Computed values

With a mean-field microkinetic model on optB88-vdW//rev-vdW-DF2 (worse than guessing on published processes), we obtain for thermal ALD of Ru on Ru(0001) from Ru(C6H6)(chd), then CH3CH2I, then H2 (doses: 10 Pa for 2 s then 100 Pa for 10 s then 100 Pa for 10 s, with 5 s purges, chd: 1,3-cyclohexadiene) (remark: this model missed its lab check; the model has no sink for the precursor's carbon, so any that stays limits growth; no growth of Ru, with solid C favoured; that may be false, as this functional puts deposition too far uphill; a gap in growth may be false, as a full layer can jam in the model) a net Ru growth per cycle (200 °C) of 0.00 atoms/nm² and a net Ru growth per cycle (300 °C) of 0.00 atoms/nm².